## an O vacancy with added 2 H near the interface of amorphous HfO2 on amorphous SiO2, 2.7 Å into the amorphous HfO2 from interface 1
TASK results
remark: one site in one model; a metastable level in HSE06; the glass itself may hold the carrier; the passivant doesn't stay bonded at the defect; the same calculation in HSE06 missed its lab check
(+3/+2) charge transition level above the VBM of amorphous HfO<sub>2</sub>: 0.44 eV